Calculated properties

HSE06 gives the (10-1) facet of HfMnCa<sub>2</sub>O<sub>6</sub> (P2<sub>1</sub>/c) (terminated by O over O and O, from the bulk band edges) an ionization potential of 7.20 eV.
r2SCAN+rVV10 predicts that the (110) facet of Al<sub>4</sub>InSb<sub>5</sub> (Imm2) (terminated by a half-occupied layer of In over Sb, from the bulk band edges) has an ionization potential of 4.85 eV.
r2SCAN+rVV10 predicts that the (101) facet of CuLaBaTe<sub>3</sub> (Pnma) (terminated by Cu over Te and Te, from the bulk band edges) has an ionization potential of 5.26 eV.
r2SCAN gives the (10-10) facet of Zn<sub>2</sub>SrN<sub>2</sub> (P-3m1) (terminated by a half-occupied layer of Sr over ZnN, from the bulk band edges) (remark: The ionisation energy lies outside the usual range, so it may be wrong) an ionization potential of 1.61 eV.
r2SCAN predicts that the (001) facet of delta-SrSiO<sub>3</sub> (terminated by 2 O over O, from the bulk band edges) has an ionization potential of 5.97 eV.
r2SCAN+U predicts that the (11-20) surface of rhombohedral La2NiMnO6 (R-3) (ending in O over O and O, from the bulk band edges) has an ionization potential of 6.05 eV.
HSE06 gives the (001) facet of WSr<sub>3</sub>O<sub>6</sub> (P2<sub>1</sub>/c) (terminated by O over O and SrW, from the bulk band edges) an ionization potential of 6.33 eV.
r2SCAN gives the (110) facet of Zn<sub>3</sub>B<sub>2</sub>O<sub>6</sub> (P-1) (terminated by ZnO over Zn<sub>2</sub>O<sub>3</sub>, from the bulk band edges) an ionization potential of 7.10 eV.
HSE06 predicts that the (0001) facet of CdI2-type NiO<sub>2</sub> (terminated by O over Ni, from the bulk band edges) has an ionization potential of 9.41 eV.
r2SCAN predicts that the (101) facet of beta-Cu<sub>2</sub>BaS<sub>2</sub> (terminated by a half-occupied layer of Ba over Cu, from the bulk band edges) has an ionization potential of 2.44 eV.
r2SCAN predicts that the (001) surface of SrMnGe (P4/nmm) (ending in Sr over Ge, from the bulk band edges) has an ionization potential of 2.04 eV.
HSE06 predicts that the (110) facet of TaMg<sub>2</sub>N<sub>3</sub> (Cmc2<sub>1</sub>) (terminated by MgN over MgTaN, from the bulk band edges) has an ionization potential of 5.56 eV.
r2SCAN+rVV10 predicts that the (110) facet of Bi<sub>4</sub>Al<sub>2</sub>Sr<sub>3</sub> (C2/c) (terminated by a half-occupied layer of Sr over Bi, from the bulk band edges) has an ionization potential of 2.98 eV.
HSE06 predicts that the (001) facet of Cu<sub>2</sub>SO<sub>4</sub> (Fddd) (terminated by CuO<sub>2</sub> over S, from the bulk band edges) has an ionization potential of 5.99 eV.
r2SCAN gives the (010) surface of KSmP4O12 (C2/c) (ending in 2 O over 2 O, from the bulk band edges) (remark: 4f levels left out) an ionization potential of 7.89 eV.
r2SCAN gives the (110) facet of alpha-P<sub>3</sub>N<sub>5</sub> (C2/c) (terminated by a half-occupied layer of P<sub>2</sub>N<sub>4</sub> over P, from the bulk band edges) an ionization potential of 6.33 eV.
HSE06 predicts that the (110) facet of In<sub>2</sub>Cu<sub>2</sub>Se<sub>3</sub>S (C2) (terminated by Cu over Se, from the bulk band edges) has an ionization potential of 5.58 eV.
HSE06 gives the (100) facet of Sc<sub>2</sub>Ba<sub>3</sub>O<sub>5</sub>F<sub>2</sub> (I4/mmm) (terminated by Sc2Ba3O5F2 over Sc2Ba3O5F2, from the bulk band edges) an ionization potential of 4.84 eV.
r2SCAN gives the (001) facet of baryte (BaSO<sub>4</sub>) (terminated by O over O and Ba, from the bulk band edges) an ionization potential of 7.25 eV.
HSE06 gives the (001) facet of CdCu<sub>2</sub>SiTeSe<sub>3</sub> (Cm) (terminated by a half-occupied layer of Cu over 2 Se, from the bulk band edges) an ionization potential of 5.38 eV.
r2SCAN+U predicts that the (0001) facet of rhombohedral Fe<sub>2</sub>S<sub>3</sub>O<sub>12</sub> (terminated by Fe over 3 O, from the bulk band edges) has an ionization potential of 8.27 eV.
r2SCAN predicts that the (010) facet of Ga<sub>2</sub>SrO<sub>4</sub> (Ama2) (terminated by Ga<sub>2</sub>O<sub>2</sub> over O, from the bulk band edges) has an ionization potential of 7.29 eV.
r2SCAN+U predicts that the (11-1) facet of VSrO<sub>3</sub> (P2<sub>1</sub>/m) (terminated by O over 2 O, from the bulk band edges) has an ionization potential of 4.21 eV.
HSE06 gives the (101) facet of BeLiP (P4/nmm) (terminated by Li over Be, from the bulk band edges) an ionization potential of 3.76 eV.